crystal	symmetry	functional	computed band gap [eV]
Ca2AlNbO6	Fm-3m, no. 225	DSH	5.68